Calculated properties

Task: estimate the MACE-MPA-0 (machine-learned potential) result for CeSeH in P6$_{3}$/mmc, hexagonal.
Answer: formation energy from the elements -1.41 eV per atom

Q: What does PET-OMAD-S (machine-learned potential) give for ordered Hg$_{0.25}$Zn$_{0.25}$Cd$_{0.5}$Te in Pmm2, orthorhombic?
A: The formation energy from the elements is -0.32 eV per atom.

Q: What does DFT-PBEsol give for Hf$_{3}$In in Pm$\bar{3}$n, cubic?
A: The formation energy from the elements is -0.15 eV per atom.

Q: What does DFT-PBEsol give for Mg2Zn3STe4 in R3m?
A: The formation energy from the elements is -0.66 eV per atom.

Task: estimate the DFT (LDA) result for Cd3Zn2Se2Te3 in R3m (remark: doubtful: it includes the strain energy of another functional's geometry).
Answer: formation energy from the elements -0.41 eV per atom

Task: estimate the revTPSS result for Sc$_{2}$GeTe in R3m, rhombohedral.
Answer: formation energy from the elements -1.05 eV per atom

Task: estimate the vdW-DF2 result for SrTa$_{2}$O$_{6}$ in C2/m, monoclinic.
Answer: formation energy from the elements -3.39 eV per atom

Q: What does vdW-DF3-opt2 give for LaYInGa in P4mm?
A: The formation energy from the elements is -0.57 eV per atom.

Q: What does r2SCAN+D3(BJ) give for AsTeCl in P6$_{3}$mc, hexagonal?
A: The formation energy from the elements is -0.39 eV per atom.

Q: What does DFT-PBEsol give for PdRh$_{2}$Ga$_{3}$ in P4/mmm, tetragonal?
A: The formation energy from the elements is -0.66 eV per atom.

Q: What does DFT (LDA) give for Li$_{4}$CaSb$_{2}$ in R$\bar{3}$m, rhombohedral (remark: doubtful: it includes the strain energy of another functional's geometry)?
A: The formation energy from the elements is -0.81 eV per atom.

Task: estimate the DFT (LDA) result for InAlTe$_{3}$ in P2$_{1}$/m, monoclinic.
Answer: formation energy from the elements -0.27 eV per atom